First-principles data

We ran HSE06 on an added F atom (bonded to 1 Si at 1.60 Å; 1.1 Å into the amorphous SiO2 from the interface at the Si face (0001) of 4H-SiC) at an O vacancy with added F (charge 0; spin moment 1 μB; 1.0 Å into the amorphous SiO2 from the interface at the Si face (0001) of 4H-SiC) in a stack of SiO₂/4H-SiC stack with (0001) and (000-1) interfaces (remark: one small model of the interface) and found that its ground-state F partial charge from intrinsic atomic orbitals is -0.52 e.